N12 run on Al4N2PSb (Cm, monoclinic) (remark: doubtful: it includes the strain energy of another functional's geometry) finished: formation energy from the elements = -0.3 eV atom⁻¹
PBEsol run on NbCuB (P-62m, hexagonal) finished: formation energy from the elements = -0.3 eV atom⁻¹
r²SCAN run on ordered Al0.5In0.5VO4 (C2/m, monoclinic) finished: formation energy from the elements = -2.6 eV atom⁻¹
rVV10 run on Cu2C4N2H4IBr (P1, triclinic) finished: formation energy from the elements = -0.2 eV atom⁻¹
r²SCAN run on Ca2AlBiO6 (R3, rhombohedral) finished: formation energy from the elements = -2.5 eV atom⁻¹
PBEsol run on BaAl2 (Fd-3m, cubic) finished: formation energy from the elements = -0.3 eV atom⁻¹
SevenNet-0 (machine-learned potential) run on Ag2Pd2Ni (P2/m, monoclinic) finished: formation energy from the elements = 0.0 eV atom⁻¹
r2SCAN+SOC run on W2CuRh (Pmm2, orthorhombic) finished: formation energy from the elements = 0.1 eV atom⁻¹
PET-OMAD-S (machine-learned potential) run on CaAl2Te4 (I422, tetragonal) finished: formation energy from the elements = -0.7 eV atom⁻¹
RPA@r2SCAN run on TaRh3 (P6_3/mmc, hexagonal) finished: formation energy from the elements = -0.6 eV atom⁻¹
r2SCAN+D3(BJ)-ATM run on MgZr2O5 (Cmcm, orthorhombic) finished: formation energy from the elements = -3.5 eV atom⁻¹
r²SCAN run on CsTlSnF6 (P312, trigonal) finished: formation energy from the elements = -2.7 eV atom⁻¹
r²SCAN run on KSr2Ca3 (P4/mmm) finished: formation energy from the elements = 0.1 eV atom⁻¹
r2SCAN+rVV10 run on TaNi6Si4 (P-6m2, hexagonal) finished: formation energy from the elements = -0.5 eV atom⁻¹
r2SCAN+D4 run on SrAuO2 (C2/m) finished: formation energy from the elements = -1.7 eV atom⁻¹
r2SCAN+D3(BJ) run on PtS2Cl2 (C2/m, monoclinic) finished: formation energy from the elements = -0.6 eV atom⁻¹
SevenNet-l3i5 (machine-learned potential) run on MgAu2AgAl2 (P-3m1, trigonal) finished: formation energy from the elements = -0.4 eV atom⁻¹
PET-OMat-S (machine-learned potential) run on V2MoIr (Fm-3m, cubic) finished: formation energy from the elements = -0.3 eV atom⁻¹
PET-OMat-S (machine-learned potential) run on BaPbSe2 (P4/mmm) finished: formation energy from the elements = -1.3 eV atom⁻¹
PBEsol run on Ni2Pt2Al (C2/m) finished: formation energy from the elements = -0.5 eV atom⁻¹
HSE06 run on ordered K0.5Na0.5ZnSb (P-3m1, trigonal) (remark: doubtful: it includes the strain energy of another functional's geometry) finished: formation energy from the elements = -0.4 eV atom⁻¹
r²SCAN run on YCuGe (P6_3mc, hexagonal) (remark: doubtful) finished: formation energy from the elements = -0.8 eV atom⁻¹
LDA run on Cu2PS4 (I-42m, tetragonal) (remark: doubtful: it includes the strain energy of another functional's geometry) finished: formation energy from the elements = -0.3 eV atom⁻¹
r2SCAN+SOC run on MgInZr8Cu2 (I4/mmm) finished: formation energy from the elements = -0.2 eV atom⁻¹